Co1 Ni4 Si3 Y2 (P-4m2, No. 115), -1% [100] uniaxial strain by TPSS → DOS near E$_F$ (about ±0.2 eV) 0.737 states/eV per atom, spin polarization near E$_F$ -11.61 %, largest local magnetic moment (spin contribution) 1.620 Bohr magnetons
C1 Mn2 (Pnnm, No. 58), +1.6% [010] uniaxial strain by MS-PBEl → DOS near E$_F$ (about ±0.2 eV) 0.461 states/eV per atom, spin polarization near E$_F$ -11.59 %, largest local magnetic moment (spin contribution) 2.636 Bohr magnetons
Co2 Ge4 Pt1 (R-3m, No. 166) by HISS → DOS near E$_F$ (about ±0.2 eV) 0.323 states/eV per atom
SnGa2GeP4 (Fmm2), on the lattice of SnIn2GeP4 by PBEsol → DOS near E$_F$ (about ±0.2 eV) 0.284 states/eV per atom
Y2Ga3 (Cmcm) by HISS → DOS near E$_F$ (about ±0.2 eV) 0.358 states/eV per atom
D022 NbPd3 (I4/mmm), at 2 GPa by WC → DOS near E$_F$ (about ±0.2 eV) 0.477 states/eV per atom, average v$_F$ 4.521 10⁵ m/s
CsCl-type zinc monoxide by r2SCAN+SOC → DOS near E$_F$ (about ±0.2 eV) 0.141 states/eV per atom
Cd1 Mg2 Ni1 (Fm-3m, No. 225) by SCAN → DOS near E$_F$ (about ±0.2 eV) 0.379 states/eV per atom, average v$_F$ 8.696 10⁵ m/s